DFT results

| formula | system | theory | remark | change in E_ads with respect to the pristine surface (positive = less strongly bound) [eV] |
|---|---|---|---|---|
| MoCl5 adsorbed on Mo(321) with a precoverage of 10.8 NH nm⁻² | simulation cell of 1.11 nm² in the surface plane | RPBE//rev-vdW-DF2 | the same calculation in rev-vdW-DF2 missed its lab check on clean surfaces; the layer rearranges into a higher form than its reference, and a lower one may exist; an adsorbed state may be short-lived; it may split as it lands | 3.55 |
| Ru(acac)2(CO)2 adsorbed on Ru(0001) precovered with 15.7 Zn per nm² | 1.59 nm² cell, acac: acetylacetonate | RPBE//rev-vdW-DF2 | the same calculation in rev-vdW-DF2 missed its lab check on clean surfaces; it binds differently on the clean surface | -0.23 |